Computed values

| compound | space group | system | theory | remark | result |
|---|---|---|---|---|---|
| C | Fd-3m | Ge on C's site next to Mg on C's site, charge +1, spin 1/2, about Cs symmetry, nucleus: C with 4 C at 1.52 to 1.55 Å, 2.31 Å from the atom with the most spin, mean of 2 alike | r2SCAN on HSE06 geometries | in a test radical the isotropic part was over 25% off the all-electron value | A_iso(¹³C) 18.0 MHz; ¹³C anisotropic hyperfine parameter b (A∥ = a + 2b) 4.87 MHz |
| rock-salt magnesium oxide | - | (Na_Mg + Na_Mg) complex, lowest formation energy configuration for each q | HSE06 | the pair may not be bound; not checked against measurements | ε(2-/-) − Ev 0.98 eV; pressure dependence of the (-1/-2) level above EV, d(ET − EV)/dP 8 meV/GPa; pressure coefficient of the energy separation from the (-1/-2) level up to the CBM 56 meV/GPa |
| dimolybdenum carbide | Pbcn, orthorhombic | vacancy-mediated cadmium diffusion, substituting for Mo, with an Mo vacancy partner, cell setting a < c < b | r2SCAN | this method missed its lab check | Q at fixed vacancy concentration 2.52 eV |
| Mo3Al | Pm-3n, cubic | K_Mo center | r2SCAN | - | net Bader charge of potassium 0.39 e; atomic magnetic moment of potassium 0 μ_B; relaxation volume 10.1 Å^3; shortest potassium-molybdenum distance 2.54 Å; shortest potassium-aluminum distance 2.83 Å |
| alpha-cristobalite SiO2 (101) surface carrying 4.9 × 10¹⁴ single silanols/cm² | - | band of the scissor of NH2 bonded to N and Ru (one mode per cell) at the reacting site after the step O-Ru(EtCp)* + N2H4 → O-Ru(NHNH2)* + EtCpH (earlier: Ru(EtCp)(dmpd) binds at O-H and loses dmpd as Hdmpd; dmpd = 2,4-dimethylpentadienyl), 1.6 nm² surface cell | rev-vdW-DF2 | not checked against measurements; the product may have lower forms | infrared band strength per cell for out-of-plane polarisation 2.3 km/mol |
| elementary step Mo(NH3)(PF3)5* → Mo(NH2)(PF3)5* + H* on β-Mo2N(001) (Mo/N termination) | - | - | optB88-vdW//rev-vdW-DF2 | this method puts whole depositions too far uphill | reaction energy at infinite separation of the adsorbed species -0.91 eV |
| aqueous conversion of [TeO(C2HO4)2(OH)3]⁻ (octahedral, singlet, ligand bound by 2 carboxyl O, protonated at carboxyl O ×2) to [Te(C2O4)2(OH)3]⁻ (octahedral, singlet, ligand bound by 3 carboxyl O) | - | balanced by liquid water; ligand, in any protonation state: oxalate | PBE0-D3(BJ)/SMD//B3LYP-D4 with no outer waters | not checked against measurements | Gibbs energy change under standard-state conditions at 25 °C -1.6 kJ/mol |
| gallium dangling bond back-bonded to three nitrogen atoms near the interface of Si3N4 on polar GaN faces | - | 0.6 Å into the GaN from interface 1, the Ga face, (0001), of GaN against Si3N4, total charge 0, reaction: Ga-H + HF → Ga-F + H2 | r2SCAN | one path at one site in one model; not checked against measurements | asymptotic reaction energy (separated reactants to separated products) -1.10 eV |
| Si-site C complexed with H in the vicinity of the interface between SiO2 and basal-plane 4H-SiC | - | d = 3.8 Å into 4H-SiC, interface 2: SiO2/C-face 4H-SiC(000-1) | HISS | one site in one model; shallow levels aren't counted; the passivant doesn't stay bonded at the defect | thermodynamically stable charge state with EF at the 4H-SiC valence band maximum 1 e; stable charge q for a Fermi energy at the 4H-SiC conduction-band edge -1 e |
| gas-phase dissociation Se(OiPr)2⁺ → Se(OiPr)⁺ + OiPr | - | - | ωB97M-V//ωB97X-D3(BJ) | not checked against measurements | dissociation energy at 0 K 3.01 eV |
| SiO2/Si0.75Ge0.25(001) strained to Si | - | Si atom (bonded to 3 O at 1.63 to 1.65 Å and 1 Si at 2.52 Å; 1.3 Å from the defect's centre; 4.7 Å into the amorphous SiO2 from the interface) at an O vacancy (charge 0; 5.6 Å into the amorphous SiO2 from the interface) in a stack | PBEsol ΔSCF on HSE06 geometries | atoms' shifts narrowly missed their lab check; one small model of the interface; the alloy is an ordered stand-in; the frozen core made Si's shifts 12% too large in test molecules; includes this model's interface dipole | shift in the silicon 2p core-electron binding energy from its mean inside the pristine Si0.75Ge0.25 3.26 eV; initial-state Si 2p CLS vs. the mean line of the defect-free Si0.75Ge0.25 interior 1.59 eV; Si 2p final-state shift vs. the average peak position in the interior of the pristine Si0.75Ge0.25 1.67 eV |
| ditungsten nitride | I41/amd, tetragonal | Si_i center | optB86b-vdW on r2SCAN geometries | not checked against measurements; the host's order may not be its lowest; a lower, disordered structure isn't counted | Si defect formation energy (reference: elemental bulk Si) 4.18 eV |
| ligand redistribution ZnH(C2H5)(g) + SiH4(g) → ZnH2(g) + SiH3CH2CH3(g) | - | - | ωB97M-V//ωB97X-D3(BJ) | - | quantum tunnelling correction factor at 100 °C from the Eckart model for the highest transition state 1.1; quantum tunnelling correction factor at 200 °C from the Eckart model for the highest transition state 1.1; quantum tunnelling correction factor at 300 °C from the Eckart model for the highest transition state 1.1; quantum tunnelling correction factor at 400 °C from the Eckart model for the highest transition state 1 |
| amorphous In-Ga oxide (In:Ga = 2:1) | - | O atom (bonded to 4 In; 3.27 Å from the defect) at interstitial H (charge -1; as a hydroxyl; nearest metals Ga at 2.6 Å, In at 2.7 Å, In at 2.7 Å, In at 2.8 Å and Ga at 3.0 Å) | r2SCAN | such values missed their lab check; a learned potential made the glass; it may ionize in a larger cell; metals trap two of the electrons, and in HSE06 such forms are almost never as stable as charge +1 | C_Q(¹⁷O) 2.41 MHz; electric field gradient asymmetry parameter 0.87 |
| ditungsten carbide | P-31m, trigonal | Li_W center | r2SCAN | - | net Bader charge of lithium 0.86 e; atomic magnetic moment of lithium 0 μ_B; relaxation volume -1.8 Å^3; shortest lithium-carbon distance 2.08 Å |
| Ni2Al3 | P-3m1, trigonal | one extra Si atom, on an Al site, having kicked out the Al atom | PBEsol | not checked against measurements | E_f − E_f,min for Si sites, Ni-rich limit bounded by zero native defect formation energy 0.97 eV; E_f − E_f,min for Si sites, Al-rich limit bounded by zero native defect formation energy 0.39 eV; defect formation energy relative to the lowest-energy Si site, with chemical potentials halfway between their extremes 0.66 eV |